Calculations on an O atom (bonded to 1 In, 2 Ga and 1 Zn at 1.87 to 2.27 Å) in glassy InGaZnO4 (defect-free, quenched sample 6) with r²SCAN (remark: such values missed their lab check; a learned potential made the glass) yield a ¹⁷O C_Q of 2.77 MHz and a quadrupolar asymmetry of 0.10.
Calculations on an O atom (bonded to 3 In; 3.19 Å from the defect) at interstitial H (charge -1; as H on metal; nearest metals Ga at 1.7 Å, In at 1.9 Å, Zn at 2.2 Å, Ga at 3.0 Å and In at 3.4 Å) in amorphous indium gallium zinc oxide with an atomic ratio of In:Ga:Zn = 3:1:2 with r²SCAN (remark: such values missed their lab check; a learned potential made the glass; the structure isn't a minimum in HSE06; usually not the lowest form at this charge) yield a ¹⁷O C_Q of 5.66 MHz and a quadrupolar asymmetry of 0.26.
With r²SCAN, we obtain for an O atom (bonded to 2 In and 2 Zn; 3.74 Å from the defect) at an O vacancy holding one H (charge -1; as H on metal; the missing O was bonded to 1 Ga and 2 Zn; nearest metals In at 1.6 Å, In at 1.8 Å, Zn at 1.9 Å, Zn at 3.5 Å and In at 3.6 Å) in amorphous indium gallium zinc oxide with an atomic ratio of In:Ga:Zn = 5:1:3 (remark: such values missed their lab check; a learned potential made the glass; it may ionize in a larger cell; metals trap two of the electrons, and in HSE06 such forms are almost never as stable as charge +1) a ¹⁷O C_Q of -1.63 MHz and a quadrupolar asymmetry of 0.41.
With r²SCAN, we obtain for an O atom (bonded to 1 In, 1 Ga and 2 Zn at 1.88 to 2.53 Å) in amorphous indium gallium zinc oxide with an atomic ratio of In:Ga:Zn = 5:1:6 (defect-free, quenched sample 3) (remark: such values missed their lab check; a learned potential made the glass) a ¹⁷O C_Q of 3.28 MHz and a quadrupolar asymmetry of 0.52.
Calculations on an O atom (bonded to 2 Ga and 1 Zn at 1.82 to 2.05 Å) in amorphous In-Ga-Zn oxide (In:Ga:Zn = 1:3:2) (defect-free, quenched sample 1) with r²SCAN (remark: such values missed their lab check; a learned potential made the glass) yield a ¹⁷O C_Q of 5.24 MHz and a quadrupolar asymmetry of 0.59.
Calculations on an O atom (bonded to 1 In and 3 Zn; 3.63 Å from the defect) at an O vacancy holding one H (charge +1; as H on metal; the missing O was bonded to 1 Ga and 3 Zn; nearest metals Ga at 1.7 Å, Zn at 1.9 Å, Zn at 2.5 Å, Zn at 2.6 Å and Zn at 3.2 Å) in amorphous indium gallium zinc oxide with an atomic ratio of In:Ga:Zn = 1:1:4 with r²SCAN (remark: such values missed their lab check; a learned potential made the glass; includes a lasting rearrangement of the glass) yield a ¹⁷O C_Q of -2.39 MHz and a quadrupolar asymmetry of 0.55.
Calculations on an O atom (bonded to 1 In and 3 Zn; 2.37 Å from the defect) at an O vacancy (charge +2; the missing O was bonded to 2 In and 2 Zn; nearest metals Zn at 1.8 Å, In at 2.3 Å, Zn at 2.9 Å, In at 2.9 Å and Zn at 3.2 Å) in amorphous In-Ga-Zn oxide (In:Ga:Zn = 2:1:2) with HSE06 on r2SCAN geometries (remark: such values missed their lab check; a learned potential made the glass) yield a ¹⁷O C_Q of -2.15 MHz.
Calculations on an O atom (bonded to 2 Ga and 2 Zn at 1.89 to 2.06 Å) in amorphous indium gallium zinc oxide with an atomic ratio of In:Ga:Zn = 2:1:1 (defect-free, quenched sample 3) with LAK on r2SCAN geometries (remark: such values missed their lab check; a learned potential made the glass; the sign means little, as η is near 1) yield a ¹⁷O C_Q of -1.95 MHz.
Calculations on an O atom (bonded to 4 Zn; 3.01 Å from the defect) at an O vacancy (charge 0; the missing O was bonded to 1 Ga and 3 Zn; nearest metals Zn at 1.3 Å, Zn at 1.6 Å, Zn at 1.8 Å, Ga at 2.3 Å and Zn at 3.3 Å) in amorphous Ga-Zn oxide (Ga:Zn = 1:5) with LAK on r2SCAN geometries (remark: such values missed their lab check; a learned potential made the glass) yield a ¹⁷O C_Q of 1.77 MHz.
Calculations on an O atom (neighbours Ga at 1.79 Å (which has 4 O), Ga at 1.91 Å (5 O), Ga at 2.19 Å (4 O); 2.47 Å from the defect) at an O vacancy holding one H (charge -1; as H on metal; the missing O was bonded to 3 Ga; nearest metals Ga at 1.7 Å, Ga at 1.9 Å, Ga at 2.2 Å, Ga at 2.7 Å and Ga at 3.2 Å) in glassy Ga2O3 with HSE06 on r2SCAN geometries (remark: such values missed their lab check; a learned potential made the glass; metals trap two of the electrons, and in HSE06 such forms are almost never as stable as charge +1) yield a ¹⁷O C_Q of 5.55 MHz and a quadrupolar asymmetry of 0.70.
Calculations on an O atom (bonded to 2 In and 1 Ga; 3.29 Å from the defect) at interstitial H (charge +1; as a hydroxyl; nearest metals In at 2.4 Å, In at 2.8 Å, Zn at 2.8 Å, In at 2.8 Å and In at 2.9 Å) in amorphous indium gallium zinc oxide with an atomic ratio of In:Ga:Zn = 3:1:1 with r²SCAN (remark: such values missed their lab check; a learned potential made the glass) yield a ¹⁷O C_Q of 5.08 MHz and a quadrupolar asymmetry of 0.34.
Calculations on an O atom (bonded to 3 In and 1 Zn; 3.17 Å from the defect) at an O vacancy holding two H (charge +2; as one H on metal and a hydroxyl; the missing O was bonded to 4 In; nearest metals In at 2.1 Å, In at 2.2 Å, In at 2.3 Å, In at 2.7 Å and In at 3.6 Å) in amorphous In-Ga-Zn oxide (In:Ga:Zn = 4:1:1) with HSE06 on r2SCAN geometries (remark: such values missed their lab check; a learned potential made the glass; includes a lasting rearrangement of the glass) yield a ¹⁷O C_Q of 2.82 MHz.
Calculations on an O atom (bonded to 3 In and 1 Ga at 1.90 to 2.39 Å) in a-InGaO (In:Ga = 1:1) (defect-free, quenched sample 4) with HSE06 on r2SCAN geometries (remark: such values missed their lab check; a learned potential made the glass) yield a ¹⁷O C_Q of 3.80 MHz.
Calculations on an O atom (bonded to 2 In and 1 Ga at 1.83 to 2.17 Å) (the lower in coupling of 2 such) in amorphous In-Ga oxide (In:Ga = 3:1) (defect-free, quenched sample 2) with HSE06 on r2SCAN geometries (remark: such values missed their lab check; a learned potential made the glass) yield a ¹⁷O C_Q of 4.87 MHz.
Calculations on an O atom (bonded to 3 Ga; 2.76 Å from the defect) at an O vacancy holding one H (charge +1; as H on metal; the missing O was bonded to 1 In and 2 Ga; nearest metals Ga at 1.7 Å, Ga at 1.9 Å, In at 2.2 Å, Ga at 3.4 Å and In at 3.4 Å) in amorphous indium gallium zinc oxide with an atomic ratio of In:Ga:Zn = 1:4:1 with LAK on r2SCAN geometries (remark: such values missed their lab check; a learned potential made the glass) yield a ¹⁷O C_Q of 5.41 MHz.
Calculations on an O atom (bonded to 2 Ga and 1 Zn at 1.86 to 2.13 Å) in amorphous indium gallium zinc oxide with an atomic ratio of In:Ga:Zn = 2:2:1 (defect-free, quenched sample 2) with HSE06 on r2SCAN geometries (remark: such values missed their lab check; a learned potential made the glass) yield a ¹⁷O C_Q of 4.84 MHz.